Calculated properties

## Si2SeO3 in C2
PET-MAD-S 1.6 (machine-learned potential) results
remark: doubtful: the cell and its end members may not have kept one structure
energy of mixing from SiO2 and SiSe2 in the I-42d structure: 89.18 meV/atom

## Si2Se3O in C2
DFT-PBEsol results
remark: doubtful: the cell and its end members may not have kept one structure
energy of mixing from SiO2 and SiSe2 in the I-42d structure: 99.27 meV/atom